non-crystalline In–Ga–Zn oxide with [In]:[Ga]:[Zn] = 4:2:3, In atom (with a share of the trapped electrons; neighbours O at 2.15, 2.19 and 2.35 Å; H at 2.09 Å; nearest metal In at 2.75 Å; 1.44 Å from the defect) at an O vacancy holding one H (charge -1; as H on metal; the missing O was bonded to 3 In; nearest metals In at 1.4 Å, In at 2.1 Å, In at 2.3 Å, Zn at 2.9 Å and Zn at 3.3 Å) by r2SCAN (remark: a learned potential made the glass; it may ionize in a larger cell; metals trap two of the electrons, and in HSE06 such forms are almost never as stable as charge +1) → number of s electrons gained within the atom's sphere on introducing the defect 0.15
non-crystalline In–Ga–Zn oxide with [In]:[Ga]:[Zn] = 1:1:2, In atom (with a share of the trapped electrons; neighbours O at 2.14, 2.15, 2.29 and 2.31 Å; nearest metal In at 2.80 Å; 5.02 Å from the defect) at interstitial H (charge -1; as a hydroxyl; nearest metals Ga at 2.4 Å, In at 2.6 Å, Zn at 2.9 Å, Ga at 3.1 Å and Ga at 3.3 Å) by r2SCAN (remark: a learned potential made the glass; metals trap two of the electrons, and in HSE06 such forms are almost never as stable as charge +1; includes a lasting rearrangement of the glass) → number of s electrons gained within the atom's sphere on introducing the defect 0.11
non-crystalline In–Ga–Zn oxide with [In]:[Ga]:[Zn] = 10:1:1, In atom (with a share of the trapped electrons; neighbours O at 2.15, 2.23 and 2.29 Å; nearest metal Zn at 2.72 Å; 3.75 Å from the defect) at interstitial H (charge -1; as a hydroxyl; nearest metals Zn at 2.5 Å, In at 2.6 Å, In at 2.7 Å, In at 3.4 Å and In at 3.6 Å) by r2SCAN (remark: a learned potential made the glass; it may ionize in a larger cell; metals trap two of the electrons, and in HSE06 such forms are almost never as stable as charge +1; includes a lasting rearrangement of the glass) → number of s electrons gained within the atom's sphere on introducing the defect 0.27
non-crystalline In–Ga–Zn oxide with [In]:[Ga]:[Zn] = 4:1:1, In atom (with a share of the trapped electrons; neighbours O at 2.08, 2.10 and 2.15 Å; nearest metal In at 2.86 Å; 1.48 Å from the defect) at an O vacancy (charge 0; the missing O was bonded to 3 In; nearest metals In at 1.5 Å, In at 1.9 Å, In at 2.9 Å, In at 3.5 Å and In at 3.7 Å) by r2SCAN (remark: a learned potential made the glass; the structure isn't a minimum in HSE06) → number of s electrons gained within the atom's sphere on introducing the defect 0.12
non-crystalline In–Ga–Zn oxide with [In]:[Ga]:[Zn] = 2:1:1, In atom (with a share of the trapped electrons; neighbours O at 2.23, 2.23, 2.23 and 2.25 Å; nearest metal Zn at 2.68 Å; 2.15 Å from the defect) at an O vacancy holding one H (charge -1; as H on metal; the missing O was bonded to 2 In and 2 Zn; nearest metals Zn at 1.5 Å, In at 2.1 Å, In at 2.2 Å, Zn at 2.4 Å and In at 3.4 Å) by r2SCAN (remark: a learned potential made the glass; it may ionize in a larger cell; metals trap two of the electrons, and in HSE06 such forms are almost never as stable as charge +1) → number of s electrons gained within the atom's sphere on introducing the defect 0.20
indium zinc oxide (amorphous, 2 In per 1 Zn), Zn atom (with a share of the trapped electrons; neighbours O at 1.90, 1.94 and 2.19 Å; nearest metal In at 2.72 Å; 1.76 Å from the defect) at an O vacancy holding one H (charge -1; as H on metal; the missing O was bonded to 3 In and 1 Zn; nearest metals Zn at 1.8 Å, In at 1.8 Å, In at 2.2 Å, Zn at 2.9 Å and In at 3.2 Å) by r2SCAN (remark: a learned potential made the glass; it may ionize in a larger cell; metals trap two of the electrons, and in HSE06 such forms are almost never as stable as charge +1) → number of s electrons gained within the atom's sphere on introducing the defect 0.05
amorphous In-Ga-Zn oxide (In:Ga:Zn = 3:1:2), In atom (with a share of the trapped electrons; neighbours O at 2.08, 2.16, 2.17 and 2.57 Å; nearest metal Zn at 3.14 Å; 3.02 Å from the defect) at interstitial H (charge -1; as a hydroxyl; nearest metals Zn at 2.5 Å, Ga at 2.9 Å, In at 2.9 Å, Ga at 2.9 Å and In at 3.0 Å) by r2SCAN (remark: a learned potential made the glass; it may ionize in a larger cell; metals trap two of the electrons, and in HSE06 such forms are almost never as stable as charge +1) → number of s electrons gained within the atom's sphere on introducing the defect 0.18
non-crystalline Ga2O3, Ga atom (with a share of the trapped electrons; neighbours O at 1.93, 1.96 and 2.09 Å; nearest metal Ga at 2.57 Å; 3.83 Å from the defect) at an O vacancy holding one H (charge -1; as H on metal; the missing O was bonded to 3 Ga; nearest metals Ga at 1.8 Å, Ga at 1.9 Å, Ga at 2.4 Å, Ga at 3.3 Å and Ga at 3.6 Å) by r2SCAN (remark: a learned potential made the glass; metals trap two of the electrons, and in HSE06 such forms are almost never as stable as charge +1) → number of s electrons gained within the atom's sphere on introducing the defect 0.20
amorphous In-Ga-Zn oxide (In:Ga:Zn = 1:3:6), Ga atom (with a share of the trapped electrons; neighbours O at 1.91, 1.92 and 1.96 Å; nearest metal Zn at 2.49 Å; 1.54 Å from the defect) at an O vacancy holding one H (charge -1; as H on metal; the missing O was bonded to 1 Ga and 2 Zn; nearest metals Ga at 1.5 Å, Zn at 1.7 Å, Zn at 1.8 Å, Zn at 2.7 Å and Ga at 3.3 Å) by r2SCAN (remark: a learned potential made the glass; metals trap two of the electrons, and in HSE06 such forms are almost never as stable as charge +1) → number of s electrons gained within the atom's sphere on introducing the defect 0.11
non-crystalline In–Ga–Zn oxide with [In]:[Ga]:[Zn] = 3:2:1, In atom (with a share of the trapped electrons; neighbours O at 2.27, 2.28, 2.51 and 2.64 Å; nearest metal In at 2.96 Å; 1.62 Å from the defect) at an O vacancy (charge 0; the missing O was bonded to 2 In and 1 Zn; nearest metals In at 1.6 Å, In at 2.3 Å, Ga at 2.8 Å, Zn at 2.9 Å and Ga at 3.4 Å) by r2SCAN (remark: a learned potential made the glass) → number of s electrons gained within the atom's sphere on introducing the defect 0.29
low-density a-InGaZnO4 (ρ = 4.75 g/cm³), In atom (with a share of the trapped electrons; neighbours O at 2.17 and 2.22 Å; nearest metal Zn at 3.21 Å; 3.54 Å from the defect) at interstitial H (charge -1; as a hydroxyl; nearest metals Ga at 2.4 Å, Ga at 2.5 Å, Zn at 2.5 Å, Zn at 3.2 Å and In at 3.4 Å) by r2SCAN (remark: a learned potential made the glass; metals trap two of the electrons, and in HSE06 such forms are almost never as stable as charge +1; includes a lasting rearrangement of the glass) → number of s electrons gained within the atom's sphere on introducing the defect 0.37
gallium zinc oxide (amorphous, 2 Ga per 1 Zn), Ga atom (with a share of the trapped electrons; neighbours O at 1.91, 1.92 and 1.94 Å; nearest metal Ga at 2.40 Å; 2.02 Å from the defect) at an O vacancy holding one H (charge -1; as H on metal; the missing O was bonded to 2 Ga and 1 Zn; nearest metals Ga at 1.3 Å, Ga at 2.0 Å, Zn at 2.1 Å, Ga at 3.1 Å and Ga at 3.3 Å) by r2SCAN (remark: a learned potential made the glass; metals trap two of the electrons, and in HSE06 such forms are almost never as stable as charge +1) → number of s electrons gained within the atom's sphere on introducing the defect 0.11
non-crystalline In–Ga–Zn oxide with [In]:[Ga]:[Zn] = 1:4:1, Ga atom (with a share of the trapped electrons; neighbours O at 1.92, 1.94 and 1.96 Å; nearest metal In at 2.74 Å; 1.7 Å from the defect) at an O vacancy holding one H (charge -1; as H on metal; the missing O was bonded to 1 In and 2 Ga; nearest metals Ga at 1.7 Å, In at 1.8 Å, Ga at 2.3 Å, Ga at 3.2 Å and Ga at 3.3 Å) by r2SCAN (remark: a learned potential made the glass; metals trap two of the electrons, and in HSE06 such forms are almost never as stable as charge +1) → number of s electrons gained within the atom's sphere on introducing the defect 0.15
non-crystalline In–Ga–Zn oxide with [In]:[Ga]:[Zn] = 1:1:4, Ga atom (with a share of the trapped electrons; neighbours O at 1.81, 1.87 and 1.88 Å; nearest metal Ga at 2.71 Å; 1.64 Å from the defect) at an O vacancy (charge 0; the missing O was bonded to 2 Ga and 1 Zn; nearest metals Ga at 1.4 Å, Ga at 1.6 Å, Zn at 1.7 Å, Ga at 3.1 Å and Ga at 3.5 Å) by r2SCAN (remark: a learned potential made the glass) → number of s electrons gained within the atom's sphere on introducing the defect 0.05
indium gallium oxide (amorphous, 1 In per 1 Ga), In atom (with a share of the trapped electrons; neighbours O at 2.10, 2.15, 2.19 and 2.30 Å; nearest metal In at 2.91 Å; 2.0 Å from the defect) at an O vacancy holding one H (charge -1; as H on metal; the missing O was bonded to 3 In and 1 Ga; nearest metals In at 2.0 Å, Ga at 2.1 Å, In at 2.2 Å, In at 2.4 Å and Ga at 3.2 Å) by r2SCAN (remark: a learned potential made the glass; it may ionize in a larger cell; metals trap two of the electrons, and in HSE06 such forms are almost never as stable as charge +1) → number of s electrons gained within the atom's sphere on introducing the defect 0.15
indium gallium oxide (amorphous, 1 In per 5 Ga), Ga atom (with a share of the trapped electrons; neighbours O at 1.86, 1.88 and 1.89 Å; nearest metal Ga at 2.56 Å; 1.65 Å from the defect) at an O vacancy (charge 0; the missing O was bonded to 4 Ga; nearest metals Ga at 1.3 Å, Ga at 1.6 Å, Ga at 2.3 Å, Ga at 2.3 Å and Ga at 3.4 Å) by r2SCAN (remark: a learned potential made the glass) → number of s electrons gained within the atom's sphere on introducing the defect 0.07
indium gallium oxide (amorphous, 3 In per 1 Ga), Ga atom (with a share of the trapped electrons; neighbours O at 1.86, 1.88 and 1.94 Å; nearest metal In at 2.66 Å; 1.47 Å from the defect) at an O vacancy (charge 0; the missing O was bonded to 3 In and 1 Ga; nearest metals Ga at 1.5 Å, In at 1.8 Å, In at 2.4 Å, In at 3.3 Å and Ga at 3.3 Å) by r2SCAN (remark: a learned potential made the glass) → number of s electrons gained within the atom's sphere on introducing the defect 0.08
non-crystalline In–Ga–Zn oxide with [In]:[Ga]:[Zn] = 1:2:1, Ga atom (with a share of the trapped electrons; neighbours O at 1.84, 1.86 and 1.99 Å; nearest metal Ga at 2.47 Å; 1.64 Å from the defect) at an O vacancy (charge 0; the missing O was bonded to 3 Ga; nearest metals Ga at 1.6 Å, Ga at 1.6 Å, Ga at 2.4 Å, Ga at 3.2 Å and Zn at 3.4 Å) by r2SCAN (remark: a learned potential made the glass) → number of s electrons gained within the atom's sphere on introducing the defect 0.08
non-crystalline In–Ga–Zn oxide with [In]:[Ga]:[Zn] = 2:1:2, Ga atom (with a share of the trapped electrons; neighbours O at 1.90, 1.94 and 1.97 Å; nearest metal In at 2.75 Å; 1.58 Å from the defect) at an O vacancy (charge 0; the missing O was bonded to 3 In and 1 Ga; nearest metals Ga at 1.6 Å, In at 1.9 Å, In at 2.4 Å, In at 2.4 Å and Ga at 3.5 Å) by r2SCAN (remark: a learned potential made the glass) → number of s electrons gained within the atom's sphere on introducing the defect 0.11
gallium zinc oxide (amorphous, 1 Ga per 1 Zn), Zn atom (with a share of the trapped electrons; neighbours O at 1.94, 2.03 and 2.20 Å; nearest metal Ga at 2.57 Å; 1.75 Å from the defect) at an O vacancy (charge 0; the missing O was bonded to 2 Ga and 2 Zn; nearest metals Zn at 1.7 Å, Ga at 1.8 Å, Ga at 1.8 Å, Zn at 2.6 Å and Zn at 3.1 Å) by r2SCAN (remark: a learned potential made the glass) → number of s electrons gained within the atom's sphere on introducing the defect 0.06
gallium zinc oxide (amorphous, 5 Ga per 1 Zn), Ga atom (with a share of the trapped electrons; neighbours O at 1.94, 1.96, 1.96 and 1.98 Å; nearest metal Ga at 2.58 Å; 1.76 Å from the defect) at an O vacancy (charge 0; the missing O was bonded to 2 Ga and 1 Zn; nearest metals Ga at 1.6 Å, Ga at 1.8 Å, Zn at 2.5 Å, Ga at 3.0 Å and Ga at 3.3 Å) by r2SCAN (remark: a learned potential made the glass) → number of s electrons gained within the atom's sphere on introducing the defect 0.06
amorphous In2O3, In atom (with a share of the trapped electrons; neighbours O at 2.10, 2.17, 2.25, 2.28 and 2.37 Å; nearest metal In at 2.94 Å; 5.31 Å from the defect) at interstitial H (charge -1; as a hydroxyl; nearest metals In at 2.5 Å, In at 2.5 Å, In at 2.6 Å, In at 2.8 Å and In at 2.8 Å) by r2SCAN (remark: a learned potential made the glass; it may ionize in a larger cell; metals trap two of the electrons, and in HSE06 such forms are almost never as stable as charge +1; includes a lasting rearrangement of the glass) → number of s electrons gained within the atom's sphere on introducing the defect 0.07
non-crystalline In–Ga–Zn oxide with [In]:[Ga]:[Zn] = 5:1:3, In atom (with a share of the trapped electrons; neighbours O at 2.07, 2.17, 2.21 and 2.23 Å; nearest metal Zn at 3.04 Å; 1.83 Å from the defect) at an O vacancy holding one H (charge -1; as H on metal; the missing O was bonded to 1 Ga and 2 Zn; nearest metals In at 1.6 Å, In at 1.8 Å, Zn at 1.9 Å, Zn at 3.5 Å and In at 3.6 Å) by r2SCAN (remark: a learned potential made the glass; it may ionize in a larger cell; metals trap two of the electrons, and in HSE06 such forms are almost never as stable as charge +1) → number of s electrons gained within the atom's sphere on introducing the defect 0.05
indium zinc oxide (amorphous, 1 In per 1 Zn), In atom (with a share of the trapped electrons; neighbours O at 2.17, 2.18, 2.19, 2.49 and 2.53 Å; nearest metal Zn at 2.98 Å; 1.95 Å from the defect) at an O vacancy (charge 0; the missing O was bonded to 2 In and 2 Zn; nearest metals Zn at 1.6 Å, In at 2.0 Å, Zn at 2.1 Å, In at 2.3 Å and Zn at 3.4 Å) by r2SCAN (remark: a learned potential made the glass; it may ionize in a larger cell) → number of s electrons gained within the atom's sphere on introducing the defect 0.07
indium zinc oxide (amorphous, 1 In per 3 Zn), In atom (with a share of the trapped electrons; neighbours O at 2.11, 2.21, 2.30 and 2.38 Å; nearest metal Zn at 2.86 Å; 1.42 Å from the defect) at an O vacancy holding one H (charge -1; as H on metal; the missing O was bonded to 1 In and 3 Zn; nearest metals In at 1.4 Å, Zn at 1.8 Å, Zn at 2.1 Å, Zn at 2.7 Å and Zn at 3.3 Å) by r2SCAN (remark: a learned potential made the glass; it may ionize in a larger cell; metals trap two of the electrons, and in HSE06 such forms are almost never as stable as charge +1) → number of s electrons gained within the atom's sphere on introducing the defect 0.11
indium zinc oxide (amorphous, 1 In per 2 Zn), In atom (with a share of the trapped electrons; neighbours O at 2.18, 2.20, 2.28 and 2.43 Å; nearest metal Zn at 2.93 Å; 1.95 Å from the defect) at an O vacancy (charge 0; the missing O was bonded to 1 In and 3 Zn; nearest metals In at 1.9 Å, Zn at 2.0 Å, Zn at 2.5 Å, Zn at 2.6 Å and Zn at 3.3 Å) by r2SCAN (remark: a learned potential made the glass; the structure isn't a minimum in HSE06; includes a lasting rearrangement of the glass) → number of s electrons gained within the atom's sphere on introducing the defect 0.15
gallium zinc oxide (amorphous, 1 Ga per 5 Zn), Zn atom (with a share of the trapped electrons; neighbours O at 1.97, 1.97 and 2.17 Å; nearest metal Zn at 2.53 Å; 2.25 Å from the defect) at an O vacancy (charge 0; the missing O was bonded to 4 Zn; nearest metals Zn at 1.5 Å, Zn at 1.6 Å, Zn at 2.3 Å, Zn at 2.4 Å and Zn at 3.6 Å) by r2SCAN (remark: a learned potential made the glass) → number of s electrons gained within the atom's sphere on introducing the defect 0.06
amorphous In-Ga-Zn oxide (In:Ga:Zn = 1:3:2), Ga atom (with a share of the trapped electrons; neighbours O at 1.83, 1.88 and 1.95 Å; nearest metal Ga at 2.87 Å; 1.61 Å from the defect) at an O vacancy (charge 0; the missing O was bonded to 2 Ga and 1 Zn; nearest metals Ga at 1.6 Å, Ga at 1.7 Å, Zn at 1.8 Å, Ga at 3.7 Å and Zn at 3.9 Å) by r2SCAN (remark: a learned potential made the glass) → number of s electrons gained within the atom's sphere on introducing the defect 0.06